DFT-r2SCAN gives SrCa4(PO4)3F in P63 (remark: without LO-TO splitting) a highest optical phonon frequency at Γ of 1123 cm^-1.
DFT-r2SCAN predicts that CaCuGe2O6 in P21/c has a phonon free energy F_ph(50 K) of 70 meV atom⁻¹, a phonon free energy F_ph(100 K) of 69 meV atom⁻¹, a phonon free energy F_ph(200 K) of 60 meV atom⁻¹, a phonon free energy F_ph(298 K) of 44 meV atom⁻¹, a phonon free energy F_ph(600 K) of -40 meV atom⁻¹ and a phonon free energy F_ph(1000 K) of -206 meV atom⁻¹.
DFT-r2SCAN predicts that F2O4Pb2Se in C2/c has an E_form of -1.55 eV per atom.
r2SCAN+U and HSE06 gives MgMn3O12Y4 in P-1 a static relative permittivity of 17.5.
HSE06 + spin-orbit coupling gives holes in Ag2AlBSe4 in I-4 a 300 K Seebeck coefficient when doped to 1e+18 carriers per cubic centimeter of 620 μV/K, a 300 K Seebeck coefficient when doped to 1e+19 carriers per cubic centimeter of 423 μV/K, a 300 K Seebeck coefficient when doped to 1e+20 carriers per cubic centimeter of 241 μV/K and a 300 K Seebeck coefficient when doped to 1e+21 carriers per cubic centimeter of 99 μV/K.
DFT-r2SCAN gives O7Pt2Y2 in Fd-3m a convex hull distance ΔE_hull of 0.0 meV atom⁻¹, an atomization energy per atom of 5.84 eV per atom, a ρ_calc of 8.55 g/cm3 and a formation energy with SOC of -2.261 eV per atom.
DFT-r2SCAN predicts that olivine-type calcium orthogermanate has an rms displacement of Ca along the a axis at 298 K of 0.088 Å, a √⟨u_b²⟩ of Ca at 298 K of 0.080 Å, a Ca c-axis RMS displacement at 298 K of 0.081 Å, an rms displacement of Ge along the a axis at 298 K of 0.075 Å, a √⟨u_b²⟩ of Ge at 298 K of 0.073 Å and a Ge c-axis RMS displacement at 298 K of 0.061 Å.
DFT-r2SCAN predicts that mercury(II) molybdate in C2/c (for T = 600 K) has a cubic anharmonic force as a percentage of the harmonic force at classical thermal displacements of 21, a percentage of the inverse lifetime of heat-carrying phonons due to four-phonon collisions of 23 and a percentage of lattice thermal conductivity from wave-like tunnelling of 21.
r2SCAN+rVV10 gives Ba4In2S5Se2 in P4/mbm a Ba c-axis RMS displacement at 298 K of 0.108 Å, a square root of the mean-square displacement (MSD) of Ba along an axis normal to c at 298 K of 0.109 Å, an In c-axis RMS displacement at 298 K of 0.088 Å, a square root of the mean-square displacement (MSD) of In along an axis normal to c at 298 K of 0.114 Å, a Se c-axis RMS displacement at 298 K of 0.111 Å and a square root of the mean-square displacement (MSD) of Se along an axis normal to c at 298 K of 0.125 Å.
r2SCAN+rVV10 gives Ag4Se8Sn3 in R-3m a √⟨u²⟩ per Cartesian component for Ag at 298 K of 0.164 Å, a √⟨u²⟩ per Cartesian component for Sn at 298 K of 0.126 Å and a √⟨u²⟩ per Cartesian component for Se at 298 K of 0.127 Å.
DFT-r2SCAN predicts that K2O7Si2Sn2 in P-3m1 (for T = 600 K) has a phonon thermal conductivity in the a direction inside one 100 nm grain of 2.0 W/m-K, a κ_L along b in a single 100 nm grain of 2.0 W/m-K and a κ_L ∥ c (within one 100 nm grain) of 1.0 W/m-K.
r2SCAN + spin-orbit coupling predicts that free holes in barium diselenite in P21/c (remark: The holes are so heavy that they may hop rather than move in bands, which the calculation assumes) has a 300 K Seebeck coefficient when doped to 1e+18 carriers per cubic centimeter of 728 μV/K, a 300 K Seebeck coefficient when doped to 1e+19 carriers per cubic centimeter of 530 μV/K, a 300 K Seebeck coefficient when doped to 1e+20 carriers per cubic centimeter of 332 μV/K and a 300 K Seebeck coefficient when doped to 1e+21 carriers per cubic centimeter of 140 μV/K.
DFT-r2SCAN gives α-magnesium sesquicarbide a phonon cut-off frequency ν_max of 1853 cm^-1, a zone-center wavenumber ν_LO of the highest longitudinal mode of 1853 cm^-1, a centroid of the phonon DOS of 519 cm^-1, a Debye temperature from the mean phonon frequency of 995 K, a largest gap in the phonon spectrum of 540 cm^-1 and a ZPVE of 96.5 meV atom⁻¹.
DFT-r2SCAN gives Cu4HfS4 in I-42m a phonon cut-off frequency ν_max of 423 cm^-1, a centroid of the phonon DOS of 181 cm^-1, a Debye temperature from the mean phonon frequency of 347 K, a largest gap in the phonon spectrum of 157 cm^-1, a ZPVE of 33.7 meV atom⁻¹ and a c_v at 298 K of 0.369 J g⁻¹ K⁻¹.
DFT-r2SCAN predicts that zinc-blende cadmium(II) oxide has a theoretical VBM–CBM gap of 0.06 eV. Measurements on CdO (Fm-3m) find an optical gap of 2.1 eV (mostly optical data, may exceed electronic gap).
r2SCAN+U and HSE06 predicts that Bi3MoO7 in C2 (remark: has imaginary modes) has a high-frequency relative permittivity of 6.30, a refractive index (RI) of 2.51, a birefringence Δn of 0.155, a below-gap reflectance of 0.185, an α_el of 24.9 Å³ per formula unit and a highest LO frequency of the IR-active modes of 802 cm^-1.
r2SCAN and r2SCAN+rVV10 predicts that BiInSe3 in R3m has a highest LO frequency of the IR-active modes of 199 cm^-1.
DFT-r2SCAN predicts that Au2Mn in I4/mmm (remark: without LO-TO splitting) has a highest optical phonon frequency at Γ of 177 cm^-1.
DFT-r2SCAN predicts that bismuth orthoborate in P21/c has a frequency-pressure slope of the highest phonon mode of 6.2 cm-1/GPa, a mode Grüneisen parameter of the highest-frequency phonon of 0.30 and a bulk modulus (K) of 61 GPa.
r2SCAN+rVV10 and r2SCAN gives TiS3 in P21/m an average high-frequency dielectric constant ε_∞ of 9.71.
DFT-r2SCAN gives ClCu3S3Te in R3m (remark: signs depend on the cell's orientation) a piezoelectric polarisation per unit strain, e15 of 0.12 C/m², a piezoelectric polarisation per unit strain, e22 of 0.08 C/m², a piezoelectric polarisation per unit strain, e31 of 0.04 C/m² and a piezoelectric polarisation per unit strain, e33 of 0.14 C/m².
r2SCAN + spin-orbit coupling predicts that conduction electrons in AsBiCa4O in I4mm has a 900 K Seebeck coefficient when doped to 1e+18 carriers per cubic centimeter of -528 μV/K, a 900 K Seebeck coefficient when doped to 1e+19 carriers per cubic centimeter of -338 μV/K, a 900 K Seebeck coefficient when doped to 1e+20 carriers per cubic centimeter of -169 μV/K and a 900 K Seebeck coefficient when doped to 1e+21 carriers per cubic centimeter of -83 μV/K.
r2SCAN+rVV10 predicts that AsCuS2 in Pnma has a c_v at 298 K of 0.450 J g⁻¹ K⁻¹.
DFT-r2SCAN gives BaGeMg in P4/nmm a √⟨u²⟩ per Cartesian component for Ba at 298 K of 0.110 Å, a √⟨u²⟩ per Cartesian component for Mg at 298 K of 0.106 Å and a √⟨u²⟩ per Cartesian component for Ge at 298 K of 0.099 Å.